crystal, case, theory, remark, result
"methyl-terminated amorphous SiO2 with residual OH (2.8 Si-CH3 and 1.4 OH per nm²), a model of SiOCH", "H2 adsorbed on a full inhibitor layer of hexafluoroacetylacetone (enol) (bound by Hhfac + OH* → C5HO2F6* + H2O; 0.7 per nm²), 1.45 nm² cell, gas at 10 Pa", transition-state theory on ωB97M-V//r2SCAN+rVV10, r2SCAN+rVV10 missed its lab check on layers' densities and losses; one patch of a glass that a learned potential made; the slab may have a lower form, "log10 of the equilibrium fractional coverage by the intact molecule, ignoring reactions (250 °C) -7.3"
a-Si3N4 with 4.3 NH2/nm² and 4.3 NH/nm², "MoO2Cl2 adsorbed on a full inhibitor layer of pinacolborane (bound by HBpin + H* → BC6H12O2* + H2; 1.7 per nm²), less one molecule per cell,, 1.16 nm² cell, gas at 10 Pa", transition-state theory on r2SCAN+rVV10, not checked against measurements; one patch of a glass that a learned potential made; the slab has a lower form; with estimated vibrations, "log10 of the equilibrium fractional coverage by the intact molecule, ignoring reactions (400 °C) -2.1"
"Ru (0001), bare", "tetrakis(dimethylamido)hafnium adsorbed on a full inhibitor layer of benzaldehyde (bound by benzaldehyde → C7H5O* + ½ H2; 2.5 per nm²), 1.57 nm² cell, gas at 10 Pa", transition-state theory on rev-vdW-DF2//r2SCAN+rVV10, not checked against measurements; with estimated vibrations, "log10 of the equilibrium fractional coverage by the intact molecule, ignoring reactions (250 °C) -8.6"
bare W(110), "HfCl4 adsorbed on a full inhibitor layer of benzaldehyde (bound by benzaldehyde → C7H5O* + ½ H2; 2.0 per nm²), less one molecule per cell,, 1.48 nm² cell, gas at 10 Pa", transition-state theory on optB88-vdW//r2SCAN+rVV10, not checked against measurements; with estimated vibrations, "log10 of the equilibrium fractional coverage by the intact molecule, ignoring reactions (250 °C) 0.0"